DFT results

cyclo[C(CHCH)CCCHCH](ads) + O(ads) → cyclo[C(CHC)CCCHCH](ads) + OH(ads) on Ru(10-15) by optB88-vdW//rev-vdW-DF2 (remark: the same calculation in rev-vdW-DF2 missed its lab check) -> activation barrier with respect to the separately adsorbed reactants 1.39 eV